First-principles data

When WOF4* → WF4* + O* on Cl-precovered, Si-terminated tetragonal WSi2(112) (6.4 Cl/nm²) (slab area 1.24 × 10⁻¹⁴ cm² per cell) is calculated with rev-vdW-DF2 (remark: this method missed its lab check on clean surfaces' barriers; the layer has a lower arrangement that the search missed; the saddle has no imaginary mode on a rigid slab; the surface itself rearranges; may include a further rebuilding of the surface), the transition-state level on the energy profile, with the gas-phase reactant as zero is 1.33 eV.

We ran rev-vdW-DF2 on the reaction RhCp(CO)2* → Rh(CO)2* + (Cp)* on Rh(211) precovered with 7.9 O per nm² (slab area 1.78 × 10⁻¹⁴ cm² per cell) (remark: this method missed its lab check on clean surfaces' barriers; the layer rearranges into a higher form than its reference, and a lower one may exist) and found that its transition-state level on the energy profile, with the gas-phase reactant as zero is -1.53 eV.

When the reaction Ir(MeCp)(chd)* → Ir(cyclo[CH2CHCHCHCHCH])(MeCp)* + H* on Ir(211) precovered with 5.5 H per nm² (1.82 nm² cell, chd: 1,3-cyclohexadiene) is calculated with r2SCAN+rVV10//rev-vdW-DF2 (remark: the same calculation in rev-vdW-DF2 missed its lab check on clean surfaces' barriers), the transition-state level on the energy profile, with the gas-phase reactant as zero is -3.73 eV.

When CH3OH(ads) → CH2OH(ads) + H(ads) on Ru(0001) with 1.3 nm⁻² of preadsorbed 2,3-dimethylbutadiene (1.59 nm² cell, dmbd: 2,3-dimethylbutadiene) is calculated with rev-vdW-DF2 (remark: this method missed its lab check on clean surfaces' barriers; any barrier to entering the layer is left out), the transition-state level on the energy profile, with the gas-phase reactant as zero is 0.05 eV.

When the reaction (CH3)3CNH2* → CH3C(CH2)(CH3)NH2* + H* on Mo(110) precovered with 1.1 PhMe per nm² (1.75 nm² cell) is calculated with rev-vdW-DF2 (remark: this method missed its lab check on clean surfaces' barriers; any barrier to entering the layer is left out), the transition-state level on the energy profile, with the gas-phase reactant as zero is -0.53 eV.

When the reaction SiHCl3* → SiHCl2* + Cl* on Si-terminated C54-TiSi2(111) precovered with 4.4 CH3CH(CH3)O per nm² (1.36 nm² cell) is calculated with optB88-vdW//rev-vdW-DF2 (remark: the same calculation in rev-vdW-DF2 missed its lab check on clean surfaces' barriers; the layer has a lower arrangement that the search missed; the surface itself rearranges; counts from the reactant's rearranged layer; the search may have missed a lower arrangement of the layer; the barrier may be too low, as DFT didn't follow the whole path; a lower path may have been missed), the transition-state level on the energy profile, with the gas-phase reactant as zero is 1.20 eV.

We ran r2SCAN+rVV10//rev-vdW-DF2 on the reaction Co(EtCp)2* → Co(cyclo[C(CHCH3)CHCHCHCH])(EtCp)* + H* on Si-terminated CoSi2(111) precovered with 4.0 CH3 per nm² (slab area 1.49 × 10⁻¹⁴ cm² per cell) (remark: the same calculation in rev-vdW-DF2 missed its lab check on clean surfaces' barriers; any barrier to entering the layer is left out) and found that its transition-state level on the energy profile, with the gas-phase reactant as zero is 0.13 eV.

When the reaction Cu(Me-amd)* → Cu* + Me-amd* on Al-terminated θ-CuAl2(001) precovered with 2.2 Me-amd per nm² (1.83 nm² cell, Me-amd: N,N'-dimethylacetamidinate) is calculated with r2SCAN+rVV10//rev-vdW-DF2 (remark: the same calculation in rev-vdW-DF2 missed its lab check on clean surfaces' barriers; the layer has a lower arrangement that the search missed; the saddle has no imaginary mode on a rigid slab; the surface itself rearranges; any barrier to entering the layer is left out), the transition-state level on the energy profile, with the gas-phase reactant as zero is -4.72 eV.

We ran RPBE//rev-vdW-DF2 on the reaction NiCp2* → Ni(Cp)* + (Cp)* on Ni/Si-terminated NiSi(111) precovered with 7.8 Ni per nm² (1.54 nm² cell) (remark: the top lies below the separated reactants or products) and found that its transition-state level on the energy profile, with the gas-phase reactant as zero is -1.05 eV.